rev-vdW-DF2 run on orthorhombic Rb2GeAs2 (Ibam, orthorhombic) finished: me* = 0.16 m_e
hybrid DFT (HSE06) run on CuHg2GaS4 (I-4) finished: me* = 0.12 m_e
DFT (r2SCAN) run on monoclinic Li2SiS3 (Cc, monoclinic) (remark: without LO-TO splitting) finished: top zone-centre optical mode = 596 cm^-1
DFT (r2SCAN) run on RuPt5 (Cmmm) finished: atomic volume = 15.0 Å3/atom
rev-vdW-DF2 run on cubic MgTe (F-43m, cubic) (remark: without LO-TO splitting) finished: top zone-centre optical mode = 233 cm^-1 [experiment: MgTe (phase not stated): zone-centre TO phonon = 235 cm⁻¹ (300 K, Raman spectroscopy)]
DD-PBE0+SOC run on CsNbCl6 (R-3) finished: calculated lowest direct bandgap = 4.973 eV
MACE-MPA-0 (machine-learned potential) run on tetragonal ZrAgAl (I4mm, tetragonal) finished: formation energy from the elements = -0.27 eV/atom
DFT-PBEsol run on tetragonal MgTl2SiSe4 (I-42m, tetragonal), (001) biaxial strain, ε∥ = +2%, ε⊥ = 0 (remark: doubtful) finished: one-third of the trace of the high-frequency dielectric tensor = 8.862, directionally averaged long-wavelength refractive index = 2.977
DFT-PBEsol run on tetragonal YAuNiGe2 (I-4m2, tetragonal) finished: intrinsic resistivity at 300 K = 20.9 micro-ohm cm
PET-OMat-S (machine-learned potential) run on ZrZn2Si (P4/mmm) finished: formation energy from the elements = -0.40 eV/atom
r2SCAN+SOC run on hexagonal AuCu5 (P-62m, hexagonal) finished: formation energy from the elements = -0.01 eV/atom
DFT (LDA) run on trigonal K6O2Te (P-31m, trigonal) (remark: doubtful) finished: orientationally averaged effective hole mass (harmonic average) = 8.843 m_e